Simulation summary

According to HSE06, an interfacial Si dangling bond (O₂Si back-bonds) at the Si(001)/SiO2 interface, structural model 2 (0.9 Å into the amorphous SiO2 from interface 1, total charge 0, reaction: Si-H + H2O → Si-OH + H2) (remark: one path at one site in one model; the products have a lower arrangement; not checked against measurements) has a backward barrier of 1.41 eV and a ΔE = E_final − E_initial of 0.16 eV.

According to scalar-relativistic LDA, an isolated pair of neutral Cu and In atoms (lowest electronic state found, relative to the separate atoms) (remark: not checked against measurements) has an interaction energy at a separation of 0.7 Å of 645.2 eV, an interaction energy at a separation of 0.8 Å of 393.9 eV, an interaction energy at a separation of 0.9 Å of 247.6 eV, an interaction energy at a separation of 1 Å of 156.7 eV, an interaction energy at a separation of 1.1 Å of 98.28 eV and an interaction energy at a separation of 1.2 Å of 61.38 eV.

At the ωB97M-V//ωB97X-D3(BJ) level, the gas-phase dissociation SnF2Cl⁺ → SnF2⁺ + Cl (remark: not checked against measurements) shows a dissociation energy (T = 0 K) of 3.09 eV.

According to r²SCAN+rVV10, one Ag atom on free-standing monolayer 1H-MoS2 with a vacancy of one Mo and three of its S neighbours (cut from the upper face) (where it lands from above) has a net atomic charge of Ag from Bader analysis of 0.24 e, a m_Hirshfeld(Ag) of 0.02 Bohr magnetons, a M_tot of 1 Bohr magnetons, a nearest-neighbor Ag–S distance of 2.51 Å and a nearest-neighbor Ag–Mo distance of 2.74 Å.

At the HSE06 level, a Ga interstitial (Ga_i) in anatase (titanium dioxide) (in the lowest form on its migration path) (remark: not checked against measurements) shows a lowest of the three principal elastic dipole components, charge +3, Fermi level pinned to the VBM (positive = lattice dilation) of 12.1 eV, an elastic dipole tensor, middle principal component, q = +3, EF at VBM, positive if the defect expands the lattice of 17.4 eV and a maximum principal elastic dipole, charge +3, EF − E_VBM = 0 (positive for expansion) of 21.1 eV.

At the r²SCAN + spin-orbit coupling level, TaPt2 (space group Cmcm) (r2SCAN structure, axes c < b < a) shows an average Fermi velocity of 5.73 ×10⁵ m/s.

According to RPBE ΔSCF on r²SCAN+rVV10 geometries, a C atom (bonded to 3 H and Al, and to Al of the surface) of intact adsorbed AlMe3 on pristine NiAl(110) (coverage 1.08 per nm²) (remark: not checked against measurements) has a C 1s binding energy shift relative to C bonded to 3 H and Al in gas-phase trimethylaluminum, with the work function of the adsorbate-free surface added of -1.39 eV.

At the ωB97M-V/C-PCM//B3LYP-D4 level, Ge–N bond cleavage in Ge(OH)3-NH2 (a cluster model of an oxidized germanium nitride surface) by OH⁻ in aqueous solution (3 further explicit waters, etchant at 1 mol/L, associative path) (remark: this method missed its lab check) shows a Gibbs free energy barrier at 25 °C (largest rise from the reactants or any preceding minimum) of 24.8 kJ mol⁻¹ and a common logarithm of the transition-state theory (TST) rate per bond per second in 1 molar etchant at 25 °C of 8.4.

At the harmonic transition-state theory on RPBE//rev-vdW-DF2 level, the reaction SiHF3* → SiF3* + H* on W(110) (remark: it probably has a faster way to split; no saddle was found on the path; the reactant is unbound in this method, so this means little) shows a log10 kf(200 °C) in s⁻¹ of 13.0, a log10 kf(300 °C) in s⁻¹ of 13.1 and a log10 kf(400 °C) in s⁻¹ of 13.1.

At the RPBE//rev-vdW-DF2 level, the reaction Ru(CH3NC(CH3)NCH2)(Me-amd)(CO)2* → Ru(Me-amd)(CO)2* + CH3NC(CH3)NCH2* on Ru(10-11) (Me-amd: N,N'-dimethylacetamidinate) (remark: the top lies below the separated reactants or products) shows an activation barrier relative to the adsorbed reactant of -0.39 eV.

According to transition-state theory on r²SCAN+rVV10, the reaction O-H* + SiH2I2 → O-SiH2I* + HI on amorphous SiO2 with 4.1 OH/nm² (1.45 nm² cell, gas at 10 Pa) (remark: this method missed its lab check on sticking probabilities; one patch of a glass that a learned potential made; the slab has a lower form) has an Arrhenius parameter Ea for the rate constant from the adsorbed state at 250 °C of 0.82 eV, a log10 of the forward prefactor in s⁻¹ at 250 °C, with the adsorbed state as the initial state of 11.6, a lg(k/s⁻¹) for the reaction starting from the adsorbed state, 250 °C of 3.7, a base-10 logarithm of the reverse rate coefficient in s⁻¹ at 250 °C of 3.3 and a log10 of the reactive uptake coefficient at 250 °C of -7.4.

According to ωB97M-V/SMD//B3LYP-D4, the first intermediate for Si-O bond breaking with aqueous HF2⁻ as the etching species (SiO2 represented by the SiF3-OSiF3 cluster) (3 further explicit waters, etchant at 1 mol/L, associative path; at this point: adduct) has a Wiberg bond order between the central Si and the leaving O of 0.61, an IAO net charge q(Si) of the central atom of 2.02 e and an intrinsic atomic orbital (IAO) charge of the departing oxygen of -1.02 e.